Calculated properties

## chalcopyrite SnMgAs2 (I-42d)
HSE06 results
theoretical band gap: 1.30 eV

## ZnSeO4 (F-43m)
HSE06 results
theoretical band gap: 4.86 eV

## Ga4Y2Ba6O15 (P2/c)
HSE06 results
theoretical band gap: 5.33 eV

## thallium gallium ditelluride (TlGaTe2) (I4/mcm)
HSE06 results
theoretical band gap: 0.92 eV
measured: band gap 1.2 eV (indirect)

## CaRb2Cl4 (I4/mmm)
HSE06 results
theoretical band gap: 6.27 eV

## GaCo3Pr3 (Cmcm), spin polarization neglected
r2SCAN results
remark: 4f levels left out
theoretical band gap: 0.00 eV

## CaPbTe2 (P4/mmm)
HSE06 results
theoretical band gap: 1.39 eV

## IrKSe2 (P-3m1)
r2SCAN results
theoretical band gap: 1.29 eV